DFT results

Task: estimate the PET-OMat-S (machine-learned potential) result for CaOs₂As₂ (space group No. 139).
Answer: c44 37.77 GPa, νH 0.257, aggregate compressional wave velocity VP 3.781 km s⁻¹, polycrystalline transverse sound velocity 2.164 km s⁻¹ and Debye temperature ΘD from the average sound velocity 269.4 K

Q: What does SevenNet-l3i5 (machine-learned potential) give for CoRh2Ni (space group I-4m2)?
A: The c44 is 118.4 GPa, the νH is 0.376, the aggregate compressional wave velocity VP is 5.772 km s⁻¹, the polycrystalline transverse sound velocity is 2.575 km s⁻¹ and the Debye temperature ΘD from the average sound velocity is 370.6 K.

Q: What does MACE-MPA-0 (machine-learned potential) give for PtZn₃ (space group No. 187)?
A: The c44 is 35.49 GPa, the νH is 0.331, the aggregate compressional wave velocity VP is 3.574 km s⁻¹, the polycrystalline transverse sound velocity is 1.797 km s⁻¹ and the Debye temperature ΘD from the average sound velocity is 243.6 K.

Task: estimate the PBEsol result for Mo4Ag (space group I4/m).
Answer: c44 84.13 GPa, Drude plasma energy ħω_p averaged over directions 4.630 eV, intraband plasma energy for polarisation parallel to the basal plane 4.418 eV, Drude plasma energy ħω_p along the c axis 5.026 eV, direction-averaged resistivity scaling figure of merit (ρ0λ) 9.573 10⁻¹⁶ Ω m² and basal-plane resistivity scaling figure of merit (ρ0λ) 10.57 10⁻¹⁶ Ω m²

Task: estimate the PBEsol result for CaRh₃Ga₂ (space group No. 191).
Answer: c44 80.40 GPa, Drude plasma energy ħω_p averaged over directions 5.175 eV, intraband plasma energy for polarisation parallel to the basal plane 3.383 eV, Drude plasma energy ħω_p along the c axis 7.579 eV, direction-averaged resistivity scaling figure of merit (ρ0λ) 11.88 10⁻¹⁶ Ω m² and basal-plane resistivity scaling figure of merit (ρ0λ) 22.07 10⁻¹⁶ Ω m²

Q: What does PBEsol give for HfPtCuIn (space group No. 216)?
A: The c44 is 80.40 GPa, the Drude plasma energy ħω_p averaged over directions is 3.587 eV, the direction-averaged resistivity scaling figure of merit (ρ0λ) is 18.92 10⁻¹⁶ Ω m² and the νH is 0.389.

Task: estimate the PBEsol result for In₇P₅Sb₂ (space group No. 160).
Answer: c44 23.08 GPa, νH 0.304, hardness (Vickers, empirical estimate) 3.890 GPa, aggregate compressional wave velocity VP 4.227 km s⁻¹, polycrystalline transverse sound velocity 2.244 km s⁻¹ and Debye temperature ΘD from the average sound velocity 246.2 K

Task: estimate the PET-OMat-S (machine-learned potential) result for Sc₃NiAu₂ (space group No. 123).
Answer: c44 47.38 GPa, νH 0.344, aggregate compressional wave velocity VP 4.148 km s⁻¹, polycrystalline transverse sound velocity 2.020 km s⁻¹ and Debye temperature ΘD from the average sound velocity 255.9 K

Task: estimate the SevenNet-0 (machine-learned potential) result for InAl2NAs2 (space group I-4m2).
Answer: c44 7.49 GPa, νH 0.420, hardness (Vickers, empirical estimate) 2.107 GPa, aggregate compressional wave velocity VP 4.612 km s⁻¹, polycrystalline transverse sound velocity 1.715 km s⁻¹ and Debye temperature ΘD from the average sound velocity 215.7 K

Task: estimate the MACE-MPA-0 (machine-learned potential) result for Hf₂RhAl₃ (space group No. 166).
Answer: c44 88.37 GPa, νH 0.258, aggregate compressional wave velocity VP 5.238 km s⁻¹, polycrystalline transverse sound velocity 2.990 km s⁻¹ and Debye temperature ΘD from the average sound velocity 385.8 K

Task: estimate the PBEsol result for In₃AlAs₂Sb₂ (space group No. 156).
Answer: c44 19.07 GPa, νH 0.302, hardness (Vickers, empirical estimate) 3.452 GPa, aggregate compressional wave velocity VP 3.894 km s⁻¹, polycrystalline transverse sound velocity 2.074 km s⁻¹ and Debye temperature ΘD from the average sound velocity 222.3 K

Task: estimate the PET-OMat-S (machine-learned potential) result for Ni₂AgSn₂ (space group No. 156).
Answer: c44 40.43 GPa, νH 0.335, aggregate compressional wave velocity VP 4.260 km s⁻¹, polycrystalline transverse sound velocity 2.124 km s⁻¹ and Debye temperature ΘD from the average sound velocity 273.9 K

Task: estimate the MACE-MPA-0 (machine-learned potential) result for RuPdNi₂Si₂ (space group No. 99).
Answer: c44 92.14 GPa and νH 0.339

Task: estimate the PET-OMat-S (machine-learned potential) result for Sr₄ZnAu (space group No. 123).
Answer: c44 1.38 GPa and νH 0.381

Task: estimate the SevenNet-l3i5+D3(BJ) (machine-learned potential) result for RbAgTiF6 (space group P312).
Answer: c44 10.96 GPa, νH 0.346, aggregate compressional wave velocity VP 3.044 km s⁻¹, polycrystalline transverse sound velocity 1.477 km s⁻¹ and Debye temperature ΘD from the average sound velocity 185.9 K

Q: What does PET-OMat-S (machine-learned potential) give for TiNi6In (space group P4/mmm)?
A: The c44 is 100.8 GPa, the νH is 0.306, the aggregate compressional wave velocity VP is 5.588 km s⁻¹, the polycrystalline transverse sound velocity is 2.953 km s⁻¹ and the Debye temperature ΘD from the average sound velocity is 425.6 K.

Task: estimate the PET-OMAD-S (machine-learned potential) result for Ba4Zn (space group I4/m).
Answer: c44 8.37 GPa, νH 0.207, aggregate compressional wave velocity VP 2.080 km s⁻¹, polycrystalline transverse sound velocity 1.265 km s⁻¹ and Debye temperature ΘD from the average sound velocity 115.4 K

Task: estimate the PET-OMat-S (machine-learned potential) result for DyY₂Si₆ (space group No. 166).
Answer: c44 42.00 GPa and νH 0.418

Q: What does PET-MAD-S 1.6 (machine-learned potential) give for RbSr₂Ca₃ (space group No. 123)?
A: The c44 is 7.10 GPa, the νH is 0.222, the aggregate compressional wave velocity VP is 3.056 km s⁻¹, the polycrystalline transverse sound velocity is 1.826 km s⁻¹ and the Debye temperature ΘD from the average sound velocity is 160.4 K.

Q: What does PET-OMat-S (machine-learned potential) give for Ta₂V₂WMo (space group No. 99)?
A: The c44 is 27.73 GPa, the νH is 0.405, the aggregate compressional wave velocity VP is 4.498 km s⁻¹, the polycrystalline transverse sound velocity is 1.800 km s⁻¹ and the Debye temperature ΘD from the average sound velocity is 241.7 K.

Q: What does PBEsol give for LiYRhSb (space group No. 216)?
A: The c44 is 68.58 GPa, the νH is 0.278, the aggregate compressional wave velocity VP is 4.912 km s⁻¹, the polycrystalline transverse sound velocity is 2.725 km s⁻¹ and the Debye temperature ΘD from the average sound velocity is 346.9 K.

Task: estimate the PET-MAD-S 1.6+D3(BJ) (machine-learned potential) result for In₄GaAl₃P₈ (space group No. 119).
Answer: c44 49.86 GPa, νH 0.283, hardness (Vickers, empirical estimate) 5.674 GPa, aggregate compressional wave velocity VP 5.620 km s⁻¹, polycrystalline transverse sound velocity 3.090 km s⁻¹ and Debye temperature ΘD from the average sound velocity 362.6 K

Task: estimate the MACE-MPA-0 (machine-learned potential) result for Nb₃Mo₄Cu (space group No. 139).
Answer: c44 38.93 GPa, νH 0.390, aggregate compressional wave velocity VP 5.551 km s⁻¹, polycrystalline transverse sound velocity 2.362 km s⁻¹ and Debye temperature ΘD from the average sound velocity 312.8 K

Q: What does PET-OMAD-S+D3(BJ) (machine-learned potential) give for Al₅PAs₄ (space group No. 160)?
A: The c44 is 32.60 GPa, the νH is 0.288, the hardness (Vickers, empirical estimate) is 5.627 GPa, the aggregate compressional wave velocity VP is 5.938 km s⁻¹, the polycrystalline transverse sound velocity is 3.239 km s⁻¹ and the Debye temperature ΘD from the average sound velocity is 385.2 K.

Q: What does MACE-MPA-0 (machine-learned potential) give for Ga₄AlN₄As (space group No. 119) (remark: doubtful: it relaxed to a cell whose proportions differ from the given one's by over 8%)?
A: The c44 is 54.13 GPa, the νH is 0.290, the hardness (Vickers, empirical estimate) is 7.664 GPa, the aggregate compressional wave velocity VP is 5.620 km s⁻¹, the polycrystalline transverse sound velocity is 3.054 km s⁻¹ and the Debye temperature ΘD from the average sound velocity is 427.8 K.

Q: What does r2SCAN give for InAlTe3 (space group R3c)?
A: The c44 is 14.44 GPa, the νH is 0.337, the aggregate compressional wave velocity VP is 3.635 km s⁻¹, the polycrystalline transverse sound velocity is 1.802 km s⁻¹ and the Debye temperature ΘD from the average sound velocity is 194.4 K.

Task: estimate the SevenNet-0 (machine-learned potential) result for Ba₂Ca₂As₂O (space group No. 139).
Answer: c44 18.11 GPa, νH 0.276, aggregate compressional wave velocity VP 3.895 km s⁻¹, polycrystalline transverse sound velocity 2.168 km s⁻¹ and Debye temperature ΘD from the average sound velocity 238.6 K

Task: estimate the PET-OMat-S+D3(BJ) (machine-learned potential) result for MgAl₂Te₄ (space group No. 166).
Answer: c44 6.56 GPa and νH 0.304

Q: What does PET-MAD-S 1.6 (machine-learned potential) give for CdGaSbTe (space group No. 160)?
A: The c44 is 18.33 GPa, the νH is 0.285, the aggregate compressional wave velocity VP is 3.510 km s⁻¹, the polycrystalline transverse sound velocity is 1.925 km s⁻¹ and the Debye temperature ΘD from the average sound velocity is 201.2 K.

Q: What does HSE06 give for IrNi₇ (space group No. 225)?
A: The c44 is 102.2 GPa, the largest on-site spin moment is 1.143 μ_B, the νH is 0.333, the aggregate compressional wave velocity VP is 4.942 km s⁻¹, the polycrystalline transverse sound velocity is 2.471 km s⁻¹ and the Debye temperature ΘD from the average sound velocity is 363.3 K.

Task: estimate the SevenNet-l3i5 (machine-learned potential) result for CsCO₃ (space group No. 167).
Answer: c44 4.00 GPa, νH 0.395, aggregate compressional wave velocity VP 2.568 km s⁻¹, polycrystalline transverse sound velocity 1.070 km s⁻¹ and Debye temperature ΘD from the average sound velocity 124.3 K

Task: estimate the PET-OMAD-S (machine-learned potential) result for HfIrRh₂ (space group No. 123).
Answer: c44 163.9 GPa, νH 0.276, aggregate compressional wave velocity VP 5.077 km s⁻¹, polycrystalline transverse sound velocity 2.822 km s⁻¹ and Debye temperature ΘD from the average sound velocity 380.7 K